Computed values

Pt2GeSi, thin film exposing the (001) face, slab thickness of about 7 Å, surface indexed in the ordered cell
functional: optB88-vdW
density of electronic states g(E) within roughly 0.2 eV on either side of the Fermi level: 0.363 states/eV per atom